DFT results

a-Al2O3 with a surface OH coverage of 7.2 per nm², reaction OH* + tBuCOOH → O2CtBu* + H2O (tBuCOOH = pivalic acid), 1.11 nm² supercell, gas pressure 10 Pa | transition-state theory on rev-vdW-DF2//r²SCAN+rVV10 (remark: this method missed its lab check on sticking probabilities; includes a surface proton's move; one patch of a glass that a learned potential made; the slab has a lower form; with estimated vibrations) | log10 of the rate constant of the reaction from the adsorbed state in s⁻¹ (250 °C) 8.6